Computed values

InCsAs in Immm, no. 71 by r2SCAN+rVV10 -> rigidity modulus 11 GPa, Young's modulus 27 GPa